Calculations on a nanosheet of SnSe (tin selenide) with HSE06 yield a computed band gap Eg of 1.57 eV.

Calculations on MnFe2Co intermetallic in P3m1 with SevenNet-0 (machine-learned potential) yield an enthalpy of formation of -0.05 eV per atom.

With PBE+D3(BJ), we obtain for Hf3S3Te2Se in P31m (+1% uniaxial strain along [11-20]) an average lateral strain of -0.177 %.

Calculations on Mn3CdO6 in Cmmm with r2SCAN yield a computed Eg sampled on the k-grid (possibly larger than the full-zone gap, set to 0 when less than 0.1 eV) of 0.00 eV.